Calculations on the bound Cl–vacancy pair, with the vacancy on the Al site, in nickel monoaluminide (NiAl) in No. 221 (chlorine with 8 Ni and 5 Al in its coordination shell) with PBEsol on rescaled r2SCAN geometries (remark: not checked against measurements; the small cell strains the interstitial, raising its energy; the lone vacancy reconstructs, with one Ni atom moved from its own site to a site of Al) yield a binding energy Eb between the vacancy and the Cl interstitial (zero-point vibrations omitted, positive if binding is favourable) of 3.82 eV and a vacancy trap binding energy for the chlorine interstitial (attraction positive, r2SCAN ZPVE included) of 3.86 eV.